DFT results

DFT (PBEsol) predicts that the (11$\bar{2}$0) face of Co$_5$Rh$_2$ (R$\bar{3}$m) (d$_{slab}$ = 6.4 Å) has a D(E) averaged from about 0.2 eV below to about 0.2 eV above E$_F$ of 1.334 states/eV per atom, a degree of spin polarisation around E$_F$ of -40.67 % and a maximum atom-resolved spin moment of 1.958 μB.

hybrid DFT (HSE06) gives Cs2N3Br (P4/mbm) (remark: doubtful) a direction-averaged hole mass m$_h$ (harmonic mean) of 4.028 m_0.

hybrid DFT (HSE06) predicts that a neutral Ga vacancy (site 1 of 3) in InGa3AlN5 (R3m) (40-atom cell) has a calculated largest gap near E$_F$ of 1.282 eV, a calculated energy gap between occupied and unoccupied states of 1.282 eV, a net spin magnetization integrated over the cell of 3 μB and a maximum atom-resolved spin moment of 0.679 μB.

DFT (r2SCAN) predicts that a neutral O monovacancy (V$_{O}$) in La$_2$O$_6$PtZn (R$\bar{3}$) (30-atom supercell) has a maximum change in position of a host atom of 0.356 Å.

DFT (r2SCAN) gives the (110) surface of Pb7S5Se2 (P-1) (8.2 Å film) a conduction band minimum below the vacuum level of 3.49 eV.

DFT (r2SCAN) gives a neutral In self-interstitial (In$_{i}$) in Al$_4$Au$_3$Ca$_2$In (P$\bar{4}$m2) (supercell size: 30 atoms, reference: pure elements) an E$_{form}$ of 1.31 eV.

DFT (PBEsol) gives neutral antisite Pt on the Ga sublattice (Pt$_{Ga}$) (8-fold site) in Ga$_3$MgPt$_4$Sr$_2$ (P$\bar{4}$m2) (supercell size: 40 atoms, reference: pure elements) an E$_{form}$ of 0.48 eV.

r²SCAN-L gives a neutral Zn monovacancy (V$_{Zn}$) in Ga$_2$RhSc$_4$Zn (R$\bar{3}$m) (32-atom supercell) a D(E) averaged from about 0.4 eV below to about 0.4 eV above E$_F$ of 0.597 states/eV per atom.

r²SCAN+SOC gives substitutional Mg on the Ag site (Mg$_{Ag}$) in AgAl$_7$Ca$_2$ (P4mm) (1 in every 4 substituted) a D(E) averaged from about 0.4 eV below to about 0.4 eV above E$_F$ of 0.232 states/eV per atom.

DD-RSH-CAM predicts that zinc-blende BePo (F$\bar{4}$3m) has a calculated largest gap near E$_F$ of 2.313 eV and a calculated energy gap between occupied and unoccupied states of 2.313 eV.

DFT (PBEsol) gives AuLa$_2$Ni$_4$Sb$_3$ (P$\bar{4}$m2) a D(E) averaged from about 0.4 eV below to about 0.4 eV above E$_F$ of 0.602 states/eV per atom.

DFT (PBEsol) gives a neutral C interstitial (C$_{i}$) in GaIn$_2$Mg$_6$ (P$\bar{6}$2m) (27-atom supercell) (remark: doubtful) a D(E) averaged from about 0.4 eV below to about 0.4 eV above E$_F$ of 0.361 states/eV per atom.

MACE-MPA-0 (machine-learned potential) predicts that the (1 1 0) face of Al$_4$Ir$_2$NiRu (P4mm) (d$_{slab}$ = 6.3 Å) has a γ$_{surf}$ of 2.01 J/m².

hybrid DFT (HSE06) predicts that a neutral Ru monovacancy (V$_{Ru}$) in Ru$_4$Sn$_4$Sr$_3$ (I$\bar{4}$2m) (supercell size: 33 atoms, reference: pure elements) (remark: doubtful: it includes the strain energy of another functional's geometry) has an E$_{form}$ of 0.92 eV.

DFT (PBEsol) predicts that HfCoSi (Pnma) has a volume of 14.0 Å³/atom.

HISS predicts that substitutional P on the S site (P$_{S}$) in K$_2$Li$_2$SSe (P4mm) (1 in every 4 substituted) has a calculated largest gap near E$_F$ of 1.733 eV, a calculated energy gap between occupied and unoccupied states of 1.509 eV, a net spin magnetization integrated over the cell of 1 μB and a maximum atom-resolved spin moment of 0.526 μB.